| formula | symmetry | system | theory | remark | surface formation energy [J/m2] |
|---|---|---|---|---|---|
| SiO(SeO₃) | #14 | (100) surface | r2SCAN+rVV10 | perhaps lowered by a distortion | 0.45 |